* a-InGaZnO4 at a low density of 5.24 g/cm³, metal atom (of those within 4 Å) whose 1s level changes most at an O vacancy (charge +2): HSE06 on r2SCAN geometries (remark: such values missed their lab check; a learned potential made the glass; some sites aren't minima in HSE06; most sites include a lasting rearrangement of the glass) mean absolute ⁶⁷Zn quadrupolar coupling constant C_Q over 20 sites where that atom is Zn 41.2 MHz, smallest absolute ⁶⁷Zn NQCC (C_Q) of 20 sites with Zn in that position 13.7 MHz, highest absolute value of C_Q(⁶⁷Zn) across 20 Zn-occupied sites 58.3 MHz, 1σ width of the distribution of zinc-67 quadrupolar coupling (C_Q) magnitudes over 20 Zn sites 14.3 MHz, size of the quadrupole coupling C_Q of ⁶⁷Zn (mean over the 11 sites where it's bonded to 3 O) 51.8 MHz, size of the quadrupole coupling C_Q of ⁶⁷Zn (mean over the 9 sites where it's bonded to 4 O) 28.3 MHz
* amorphous In-Zn oxide (In:Zn = 1:5), metal with a share of the trapped electrons at an O vacancy holding one H (charge -1; with two electrons trapped on metals): r2SCAN meta-GGA (remark: such values missed their lab check; a learned potential made the glass; most sites may ionize in a larger cell; most sites are probably less stable than at charge +1) mean absolute ⁶⁷Zn quadrupolar coupling constant C_Q over 6 sites where that atom is Zn 28.6 MHz, smallest absolute ⁶⁷Zn NQCC (C_Q) of 6 sites with Zn in that position 14.5 MHz, highest absolute value of C_Q(⁶⁷Zn) across 6 Zn-occupied sites 38.8 MHz, 1σ width of the distribution of zinc-67 quadrupolar coupling (C_Q) magnitudes over 6 Zn sites 8.8 MHz